A surface Ta atom (bonded to 10 Ta, and to Cl and Si of the adsorbate; 0.1 Å above the adsorbate-free surface's top heavy atom) beside the adsorbed product of the step SiH2Cl* → SiH2* + Cl* (earlier: SiH2Cl2 dissociates at its bond to Cl) on bare Ta(110) surface (coverage 0.81 per nm²) was studied in r2SCAN+rVV10 (remark: the product may have lower forms), where its smallest bond length d(Ta–Ta) equals 2.81 Å, its longest Ta-Ta bond distance equals 3.44 Å, its substrate–adsorbate bond distance d(Ta–Cl) equals 2.53 Å and its substrate–adsorbate bond distance d(Ta–Si) equals 2.69 Å.

The reaction O(surface) + H2S(g) → S(surface) + H2O(g) on initially bare α-Al2O3(1-102), after replacing 6.6 O per nm² by S (1.22 nm² cell) was studied in rev-vdW-DF2//r2SCAN+rVV10 (remark: not checked against measurements; a rebuilt layer, which a real surface needn't reach), where its mean energy of reaction for building up this coverage from zero equals 0.67 eV and its mean energy of reaction for raising the coverage from 4.1 per nm² to this value equals 0.69 eV.

Within LAK with a full core hole on r2SCAN geometries, an O atom (neighbours Ga at 1.85 Å (which has 4 O), Zn at 1.99 Å (4 O), In at 2.12 Å (6 O), In at 2.33 Å (5 O)) in amorphous In-Ga-Zn oxide (In:Ga:Zn = 2:1:1) (defect-free, quenched sample 5, 1 eV broadening, energy scale calibrated to ZnO's measured peak) (remark: not checked against measurements; a learned potential made the glass) is found to have an absolute height of the 1st of 2 peaks in the oxygen K-edge absorption spectrum of 1.07 Mb and an O K-edge absorption cross section at the 2nd of 2 peaks of 0.91 Mb.

a ferroelectric o-phase (Pca21) Hf0.5Zr0.5O2 (001) layer between two grounded W (110) contacts (8 cation planes thick, ordered alloy, bcc W strained to fit the film, abrupt single-domain model, polarization counted from cubic fluorite, with Sc in place of all the outermost cations and 1/2 O removed for each outermost cation at its top interface, polarized toward the top interface, planes counted from the interface that the polarization points away from) was studied in r2SCAN+rVV10 (remark: not checked against measurements; the film became distorted at an interface), where its cation ⟨q_Bader⟩ in cation layer 7 equals 2.65 e and its cation ⟨q_Bader⟩ in cation layer 8 equals 1.90 e.

A C atom (in C2H5Zn; bonded to 2 H, C and Zn) of the adsorbed product of the step O-H* + ZnEt2 → O-ZnEt* + C2H6 on hydroxylated monoclinic HfO2(001), with 7.6 bridging OH per nm² (coverage 0.95 per nm²) was studied in r2SCAN+rVV10 (remark: the product may have lower forms), where its C-H bond length (min) equals 1.09 Å, its longest C–H bond length equals 1.10 Å, its interatomic distance between bonded C atoms equals 1.53 Å, its bonded C–Zn distance equals 1.95 Å and its height relative to the topmost heavy atom of the surface before adsorption equals 2.5 Å.

Within RPBE, a single Cu adatom on Al(111) with Co in a quarter of its top layer (remark: the same calculation in r2SCAN+rVV10 missed its lab check on metal adatoms; the adatom is partly embedded, or the surface buckles under it; the clean slab's structure differs between functionals; the added element's arrangement is assumed) is found to have a ΔE_ads from the free atom (negative = exothermic) of -3.911 eV.

A substitutional magnesium impurity next to a substitutional boron impurity in carbon in Fd-3m (charge +1, C3v symmetry, local vibrational mode: the only one, 2-fold degenerate) was studied in HSE06 at r2SCAN's lattice, where its mode frequency (harmonic) equals 1397 cm-1.

The reaction PHC(CH3)3* → PC(CH3)3* + H* (decomposition of an adsorbed fragment; the group's H moves to a surface Ge atom that is bonded to its site, and its P atom bonds to a surface Ge atom that is bonded to its site) at neighbouring atoms of two dimers in one row (Ge-PHC(CH3)3 and Ge-H) on Ge(001)-(2×1) with no spectator adsorbates around the reaction site (2.56 nm² cell) was studied in RPBE//r2SCAN+rVV10 (remark: not checked against measurements), where its E_rxn equals 0.36 eV and its reaction energy into the product at the optimal site identified equals 0.31 eV.